Simulation summary

Calculations on the Mg-Pd-Tl compound MgPd<sub>6</sub>Tl in I4mm with r2SCAN yield a bandwidth of hyperbolic dispersion of 0.00 eV, a CIELAB chroma C*<sub>ab</sub> of 4, a lightness L* of 83, an a* (+ red, − green) of -1, a yellowness (b*) of 3 and a minimum plasma frequency over polarization directions of 3.17 eV.

Calculations on the (110) surface plane of lanthanum gallium tantalum oxide (La<sub>6</sub>Ga<sub>11</sub>TaO<sub>28</sub>) in C2 with r2SCAN yield a surface energy per unit area of 1.16 J/m^2.

Calculations on chromium oxide (Cr<sub>6</sub>O<sub>11</sub>) in P-1 with HSE06, harmonic yield a centroid of the O partial phonon DOS (HSE06) of 490 cm^-1.

Calculations on Nd5Co2O12 in C2/m with r²SCAN, with independent particles yield an optical constant k of the film at 365 nm of 0.86 and a n<sub>film</sub>(365 nm) of 2.09.